* orthorhombic Ta4Si3 (Pbcm): r2SCAN meta-GGA formation energy from the elements -0.58 eV/atom
* Heusler AlMnIr2: r2SCAN meta-GGA formation energy from the elements -0.75 eV/atom
* monoclinic CuBa4N3 (P2/c): r2SCAN meta-GGA formation energy from the elements -0.43 eV/atom
* tetragonal VTaI6 (P4_2/m): r2SCAN+U+rVV10 formation energy from the elements -0.57 eV/atom
* rhombohedral WCr6O12 (R-3): r2SCAN meta-GGA formation energy from the elements -2.19 eV/atom
* BiNi2AlO6 (P-3c1): r2SCAN+U+rVV10 formation energy from the elements -1.68 eV/atom
* monoclinic WRu2O6 (P2_1/c): r2SCAN meta-GGA formation energy from the elements -1.58 eV/atom
* monoclinic CoVB4 (P2/m): r2SCAN meta-GGA formation energy from the elements -0.41 eV/atom